Within rev-vdW-DF2, Ti(HBr)NBr3 on the mixed nitrogen/titanium-terminated TiN (100) surface is found to have a shortest bond from adsorbate Ti to surface N of 2.06 Å, a shortest bond from adsorbate Ti to surface Ti of 2.78 Å, a shortest bond from adsorbate Br to surface Ti of 2.64 Å, a shortest bond from adsorbate N to surface Ti of 1.84 Å, a longest Ti-Br bond length within the adsorbate of 3.00 Å and a Br-H bond length within the adsorbate of 1.44 Å.